Calculated properties

Within PBEsol, Zr4CoNi3Si4 (space group Pm) is found to have a density of states N(E) averaged over approximately E_F ± 0.4 eV of 0.610 states/eV per atom and an energy relative to the composition-weighted average of ZrCoSi and ZrNiSi in their Pnma forms of 4.142 meV per atom.
A two-dimensional crystal of ordered Hf0.5Zr0.5S2 (space group C2/m) (2L) was studied in r2SCAN+D3(BJ), where its cleavage energy E_cl equals 0.3 J/m².
Within PBEsol, a neutral Zn vacancy in Mg3ZnO4 (space group Imm2) (32-atom cell) (remark: doubtful: the moment doesn't fit the electron count, so bands are partly filled on this k-mesh) is found to have a total spin magnetic moment of the cell of 1.852 Bohr magnetons and a maximum atom-resolved spin moment of 0.243 Bohr magnetons.
the (11-20) CaSnTeO6 surface (space group P312) (film 7.9 angstroms in thickness) was studied in r2SCAN+D3(BJ)-ATM, where its CBM depth below vacuum equals 5.1 eV.
A neutral Ta-site vacancy in TiTa2AlC2 (space group P6_3/mmc) (48-atom simulation cell) was studied in PBEsol, where its density of states N(E) averaged over approximately E_F ± 0.4 eV equals 0.312 states/eV per atom.
Within r²SCAN, As incorporated on the Te sublattice (site 1 of 4) in Cd3STe2 (space group P1) (1-in-8 replacement) (remark: doubtful: the k-mesh, or the interpolation on it, may be too coarse) is found to have a unit-cell parameter a of 4.385 Å, a unit-cell edge length b of 7.763 Å and a c-axis lattice parameter of 11.81 Å.
Within optB88-vdW, NbPdGe (space group P-62m) is found to have a density of states N(E) averaged over approximately E_F ± 0.4 eV of 0.736 states/eV per atom.
Zr3TiPt4Pd8 (space group I4/mmm) was studied in PBEsol, where its arithmetic mean of the Voigt and Reuss shear moduli equals 103.7 GPa, its Young's modulus E in the Hill approximation equals 268.4 GPa, its Γ-point frequency of the computational cell's topmost phonon branch equals 209.4 cm⁻¹, its energy relative to the composition-weighted average of ZrPtPd2 and TiPtPd2 in their P4/mmm forms equals 2.987 meV per atom, its Poisson's ratio ν_H in the Hill approximation equals 0.294 and its v_L (polycrystal) equals 5.204 km s⁻¹.
Within HSE06, the (100) MgAg2SiTe4 surface (space group I-42m) (film 15.7 angstroms in thickness) is found to have a CBM depth below vacuum of 4.8 eV.
the (100) BaPt2Al2 surface (space group P4/nmm) (film 4.4 angstroms in thickness) was studied in rev-vdW-DF2, where its work function Φ equals 3.3 eV.
A (100)-cut slab of BaCoNiP2 (thickness ~8 Å, Eu replacing the outermost Ba atoms) was studied in r²SCAN, where its density of states N(E) averaged over approximately E_F ± 0.2 eV equals 0.554 states/eV per atom, its spin polarization around the Fermi energy equals 41.03 % and its maximum atom-resolved spin moment equals 6.897 Bohr magnetons.
A neutral B interstitial defect in In3S4 (space group P-1) (35-atom simulation cell) was studied in mBEEF, where its density of states N(E) averaged over approximately E_F ± 0.4 eV equals 0.136 states/eV per atom.
Within r²SCAN, Se incorporated on the O sublattice (next to 2 Ca and 3 Ti) in CaTi2O4 (space group Cmcm) (1-in-24 replacement) is found to have a density of states N(E) averaged over approximately E_F ± 0.4 eV of 0.422 states/eV per atom.
the (100) ordered In0.6Ga0.4P surface (space group I-4m2) (film 4.0 angstroms in thickness) was studied in LDA, where its CBM depth below vacuum equals 4.2 eV.
Within HSE06, a neutral N-site vacancy (site 1 of 6) in In5GaN6 (space group Cm) (36-atom simulation cell) is found to have a computed widest DOS gap near the Fermi level E_F of 1.723 eV and a computed energy of the lowest unoccupied state relative to the highest occupied state of 0.000 eV.
Within SCAN+rVV10, a neutral La antisite on the Pd site in La2PdCu3Al4 (space group P-4m2) (40-atom supercell, referenced to the pure elements) (remark: doubtful: it includes the strain energy of another functional's geometry) is found to have an energy of formation of 2.6 eV.